DFT results

According to r²SCAN, a neutral Ga-site vacancy (next to 1 As and 3 P) in Ga6P3As2Sb (space group P3m1, No. 156) (36-atom supercell, elemental reference states) (remark: doubtful: it includes the strain energy of another functional's geometry) has a formation energy of 3.92 eV. According to LDA, the neutral Al self-interstitial in ScAlN2 (space group R3m, No. 160) (28-atom supercell, elemental reference states) (remark: doubtful: it includes the strain energy of another functional's geometry) has a formation energy of 2.83 eV. According to GGA-PBEsol, a neutral Te-site vacancy in tellurium(IV) oxide (space group P4_32_12, No. 96) (oxygen-rich, 24 atoms/cell) has a formation energy of 2.01 eV. According to AM05, neutral antisite Te on the Sb sublattice (site 1 of 3) in a sheet of BiSb3Te6 (20-atom supercell, elemental reference states) (remark: doubtful: it includes the strain energy of another functional's geometry) has a formation energy of 1.04 eV. According to MACE-MPA-0+D3(BJ) (machine-learned potential), a neutral Mg-on-Te antisite in MgHgSeTe (space group R3m) (28-atom cell, from the pure elements) has a formation energy of 0.26 eV. At the PBE+D3(BJ) level, a neutral C-site vacancy in Ge2Si5C (space group Pmm2, No. 25) (32-atom supercell, elemental reference states) (remark: doubtful: it includes the strain energy of another functional's geometry) shows a formation energy of 0.77 eV. At the GGA-PBEsol level, a neutral Al-site vacancy (site 2 of 3) in TiNbAl6 (space group Cmmm, No. 65) (48-atom supercell, elemental reference states) (remark: doubtful: it includes the strain energy of another functional's geometry) shows a formation energy of 2.88 eV. At the MACE-MPA-0 (machine-learned potential) level, neutral interstitial H in hafnium titanate (space group Pc, No. 7) (24-atom supercell, elemental reference states) shows a formation energy of -0.06 eV. At the SCAN level, the neutral As self-interstitial in CuAu-I InAlAs2 (32-atom supercell, elemental reference states) (remark: doubtful: it includes the strain energy of another functional's geometry) shows a formation energy of 2.86 eV. At the GGA-PBEsol level, neutral antisite Pd on the Pt sublattice (4-fold site) in PtPdSi (space group Amm2, No. 38) (36-atom supercell, elemental reference states) shows a formation energy of -0.03 eV. At the MACE-MPA-0 (machine-learned potential) level, neutral antisite P on the Mo sublattice in molybdenum monophosphide (space group P3m1, No. 156) (P-rich chemical potentials, 36 atoms per supercell, biaxial ε_∥ = +2.4% in (0001)) shows a formation energy of 2.17 eV. According to GGA-PBE, a neutral Cu vacancy in Cu2O (space group Pn-3m) (48-atom cell, O-rich) has a formation energy of -0.23 eV. At the SevenNet-l3i5 (machine-learned potential) level, neutral interstitial H in A-type yttrium sesquioxide (oxygen-rich, 30 atoms/cell) shows a formation energy of 1.44 eV. According to GGA-PBE, neutral antisite Ge on the Si sublattice (site 1 of 5) in Ge3Si5 (space group Cm, No. 8) (silicon-rich, 32 atoms/cell) (remark: doubtful: it includes the strain energy of another functional's geometry) has a formation energy of 0.01 eV. At the GGA-PBE level, the neutral Mo self-interstitial in SiMoN2 (space group P3m1, No. 156) (36-atom supercell, elemental reference states) shows a formation energy of 5.64 eV. At the GGA-PBE level, a neutral As-on-Al antisite (site 2 of 5) in Al5GaAs2Sb4 (space group C2) (36-atom cell, from the pure elements) (remark: doubtful: it includes the strain energy of another functional's geometry) shows a formation energy of 1.58 eV. At the optB88-vdW level, a neutral Ge-site vacancy (site 2 of 4) in Sn3SiGe4 (space group P3m1, No. 156) (32-atom supercell, elemental reference states) (remark: doubtful: it includes the strain energy of another functional's geometry) shows a formation energy of 1.10 eV. According to LDA, a neutral O-site vacancy (site 1 of 4) in HfSn2GeO8 (space group Cmm2, No. 35) (24-atom supercell, elemental reference states) has a formation energy of 4.55 eV. According to GGA-PBE, a neutral W vacancy in WO3 (space group Pm-3m) (32-atom cell, W-rich) has a formation energy of 18.07 eV. According to r²SCAN+rVV10, a neutral Ge-site vacancy in Si2GeSn (space group Pmm2, No. 25) (32-atom supercell, elemental reference states) (remark: doubtful: it includes the strain energy of another functional's geometry) has a formation energy of 2.41 eV. According to MACE-MPA-0 (machine-learned potential), neutral interstitial B in ScZnSi (space group P-6m2, No. 187) (36-atom supercell, elemental reference states) (remark: doubtful: it relaxed to a cell whose proportions differ from the given one's by over 8%) has a formation energy of 0.97 eV. At the LDA level, a neutral H interstitial in rock-salt ScN (space group Fm-3m) (32-atom cell, Sc-rich) (remark: doubtful: it includes the strain energy of another functional's geometry) shows a formation energy of 0.42 eV. According to GGA-PBEsol, a neutral Zn-site vacancy (site 1 of 2) in MgCdZn2O4 (space group P1, No. 1) (32-atom supercell, elemental reference states) has a formation energy of 5.89 eV. At the LAK level, a neutral N-site vacancy (next to 1 Hf and 5 Ti) in HfTi3N4 (space group Cmmm, No. 65) (32-atom supercell, elemental reference states) (remark: doubtful: it includes the strain energy of another functional's geometry) shows a formation energy of 3.03 eV.